Simulation summary

Compound; Symmetry; Case; Theory; Net magnetic moment [μB per atom]
Ti3Ru; Fm-3m, #225; at 5 GPa; AM05; 0.0
Cu2Cr3SbSe8; R-3m, #166; spins up-up-down; WC; 0.2